## LiCaGe2 (Pnma)
r²SCAN results
nearest neighbours (Ge–Ge): 2.47 Å
nearest neighbours (Li–Ge): 2.63 Å
nearest neighbours (Ca–Ge): 3.10 Å

## elpasolite K2NaCrF6
r²SCAN+U results
Curie Weiss temperature: -1.4 K

## Hf2Rh2Sn (P4/mbm)
r²SCAN results
reflectance (450 nm): 48 %
reflectance (550 nm): 48 %
reflectance (633 nm): 50 %
reflectance (650 nm): 51 %

## Cs3AgMg2Cl8 (P-3m1)
r²SCAN+rVV10 results
electrons per atom (filled shells, Cs 5p): 6.0
band centre from the valence band top (filled shells, Cs 5p): -6.60 eV
electrons per atom (filled shells, Ag 4d): 9.9
band centre from the valence band top (filled shells, Ag 4d): -1.30 eV
electrons per atom (filled shells, Cl 3p): 5.8
band centre from the valence band top (filled shells, Cl 3p): -1.79 eV

## Ba4PtRe2O12 (C2/m)
r²SCAN+SOC results
valence spin splitting: 0.00 meV
valence spin splitting coefficient α: 0.00 eV Å
conduction spin splitting: 0.00 meV
conduction spin splitting coefficient α: 0.00 eV Å

## Ba2CaMg3Sn4 (P-4m2)
r²SCAN results
density: 4.62 g/cm³

## Ca2Sc2CBi2 (I4/mmm)
r²SCAN results
bulk modulus: 60 GPa

## YMg11Ag (C2/m)
r²SCAN results
absorption of a small sphere in water (400 to 700 nm): 10 μm²/μm³
absorption of a small sphere in water (700 to 1350 nm): 3.3 μm²/μm³

## Y247 (Y-247)
r²SCAN results
electrons per atom (filled shells, Ba 5p): 5.9
band centre from the Fermi level (filled shells, Ba 5p): -11.14 eV
electrons per atom (filled shells, Y 4d): 1.2
band centre from the Fermi level (filled shells, Y 4d): -3.67 eV
electrons per atom (filled shells, Cu 3d): 9.2
band centre from the Fermi level (filled shells, Cu 3d): -2.81 eV

## Rb2CrU2Se6 (C2/m)
HSE results
computed band gap: 0.39 eV

## CsAgZnS2 (Cmme)
r²SCAN+rVV10 results
formation energy: -0.93 eV per atom

## YTaSn (P4/nmm)
r²SCAN results
site moments (Y): 0.20 μB
site moments (Ta): 0.05 μB

## Cr3AlB4 (Pmmm)
r²SCAN results
interband ε2 (3 eV): 13
interband ε2 (5 eV): 10

## ordered Hg0.5Zn0.5Se (Cm)
GW (G0W0@r²SCAN) results
computed least direct gap: 0.87 eV
quasiparticle weight at valence top: 0.72
quasiparticle weight at conduction bottom: 0.75
computed band gap with spin-orbit coupling: 0.80 eV
computed least direct gap with spin-orbit coupling: 0.80 eV

## Ba3Ca2Ge2N6 (C2/c)
r²SCAN results
bulk modulus: 74 GPa

## Ca2TaIr4Ge3 (P-4m2)
r²SCAN results
width of hyperbolic range: 0.00 eV
mean interband ε2 from 800 to 2500 nm: 23

## C8H14Cl4CuN4S2 (P-1)
r²SCAN+rVV10 results
computed band gap: 0.64 eV

## LiGaGeO4 (R-3)
r²SCAN results
shear modulus: 35.2 GPa
Young's modulus: 92.5 GPa
Poisson ratio: 0.31
density: 4.07 g/cm³
hydrostatic bulk modulus: 82.2 GPa
universal anisotropy index: 0.48

## LiTl2AgTe2 (Ibam)
r²SCAN+rVV10 results
computed least direct gap: 0.99 eV
computed band gap with spin-orbit coupling: 0.76 eV

## Ta3C (R-3m)
r²SCAN results
resistivity times mean free path along worst axis: 29.1 ×10⁻¹⁶ Ω m²

## Y4PdAg3 (Pmm2)
r²SCAN results
elastic constant (C44): 25.2 GPa
elastic constant (C55): 2.9 GPa
elastic constant (C66): 35.6 GPa

## MnFe5 (Cmmm)
r²SCAN results
reflectance (450 nm): 46 %
reflectance (550 nm): 48 %
reflectance (633 nm): 49 %
reflectance (650 nm): 49 %

## C7H7CoNO6 (C2/c)
r²SCAN+rVV10 results
gap slope with pressure: -131 meV/GPa
computed gap slope with log volume: 3.13 eV
computed least direct gap slope with log volume: 3.10 eV
log moment slope with log volume: -0.06
hydrostatic bulk modulus: 23.9 GPa

## CsPb(BF4)3 (Cm)
r²SCAN results
electron mass (at 5° from the normal to the ab plane): 13 m_e
electron mass (across that direction): 3.0 m_e